When Pb2TeS (P4/mmm) is calculated with LDA, the energy of mixing from PbS and PbTe in the Fm-3m structure is 86.88 meV/atom.
When ordered PbTe0.25S0.75 (Pm-3m) is calculated with GGA-PBEsol (remark: doubtful: the cell and its end members may not have kept one structure), the energy of mixing from PbS and PbTe in the Fm-3m structure is 72.15 meV/atom.
When ordered PbTe0.75S0.25 (Pm-3m) is calculated with PW91 (remark: doubtful: it includes the strain energy of another functional's geometry), the energy of mixing from PbS and PbTe in the Fm-3m structure is 56.56 meV/atom.